CrTiO4H (space group Pmc21) by r²SCAN+U -> magnetic moment 0.00 Bohr magnetons per atom
Sr2MgGe2O7 (space group P-421m) by r²SCAN -> heat of formation -2.61 eV/atom